{"formula": "HgZn5Se4Te2", "sg": "#157", "xc": "r²SCAN", "me* [m0]": 0.10}
{"formula": "Ti2Ag5", "sg": "#139", "xc": "PET-OMat-S (machine-learned potential)", "E_form [eV/atom]": -0.04}
{"formula": "litharge (PbO)", "case": "-2% uniaxial strain parallel to [110]", "measured": "unstrained PbO (α, P4/nmm): band gap 1.96 eV (direct)", "xc": "PBE0-1/3", "theoretical energy gap [eV]": 2.88}
{"formula": "Ta3TiC2Si2", "sg": "#156", "xc": "PET-OMat-S (machine-learned potential)", "bulk modulus B0 [GPa]": 204}
{"formula": "Co3Si", "sg": "Fm-3m", "case": "on the lattice of Ru3Si", "xc": "TASK", "mean density of states in a window of roughly ±0.2 eV centred on EF [states/eV per atom]": 0.927, "average vF [10⁵ m/s]": 2.779, "near-EF spin polarization [%]": -73.18, "maximum site-projected spin moment [μ_B]": 2.154}
{"formula": "KZn2F5", "sg": "#71", "xc": "HSE06+BSE", "ground-state direct-exciton binding energy [eV]": 1.532, "excitation energy of the lowest-lying bright excitonic state [eV]": 5.724, "refractive index at 589 nm including excitonic effects": 1.563}
{"formula": "Ni3B2", "sg": "#71", "case": "-2% uniaxial strain parallel to [001]", "xc": "r²SCAN", "longest Ni bond length in the first coordination shell [Å]": 2.762, "mean strain normal to the load axis [%]": 0.604}
{"formula": "Rh4PdSi2", "sg": "#166", "xc": "AM05", "mean density of states in a window of roughly ±0.2 eV centred on EF [states/eV per atom]": 0.620}
{"formula": "AuAlSiO4", "sg": "#82", "xc": "LDA", "elastic constant C44 [GPa]": -0.71}
{"formula": "Mn5Fe2Pd7", "sg": "#123", "case": "in the Mn5Fe2Ni7 lattice", "xc": "HSE06", "mean density of states in a window of roughly ±0.4 eV centred on EF [states/eV per atom]": 0.345, "near-EF spin polarization [%]": -41.61, "maximum site-projected spin moment [μ_B]": 4.254}
{"formula": "C2H6Hg", "sg": "#14", "xc": "DD-RSH-CAM", "theoretical energy gap [eV]": 6.94}
{"formula": "ScSb2", "sg": "#129", "case": "in the USb2 lattice", "xc": "HSE06", "theoretical energy gap [eV]": 0.00}
{"formula": "Na4UO5", "sg": "I4/m", "xc": "HSE06", "theoretical minimum direct band gap [eV]": 4.178}
{"formula": "Mg4Zn3O7", "sg": "R-3m", "case": "at 2 GPa", "xc": "r²SCAN", "cell length a [Å]": 2.982, "cell parameter along the c axis [Å]": 51.08, "ρ [g/cc]": 5.132, "average nearest-neighbor distance [Å]": 2.099, "minimum first-shell coordination distance d_min of O [Å]": 2.085, "longest O bond length in the first coordination shell [Å]": 2.132}
{"formula": "Co2Ag3Al3", "sg": "#123", "xc": "HSEsol", "theoretical energy gap [eV]": 0.00}
{"formula": "MgHg2ZnTe4", "sg": "#25", "case": "-1% uniaxial strain parallel to [001]", "xc": "r²SCAN", "direction-averaged hole mass mh (harmonic mean) [m0]": 0.161, "E(ε) − E(0) [meV per atom]": 0.242, "uniaxial tensile stress (negative in compression) [GPa]": -0.254}